Simulation summary

[rev-vdW-DF2] CH3C adsorbed on the Co(0001) surface: smallest bond length between C of the adsorbate and Co of the surface = 1.87 Å, adsorbate C–C bond length = 1.49 Å, C-H bond length of the adsorbed species = 1.10 Å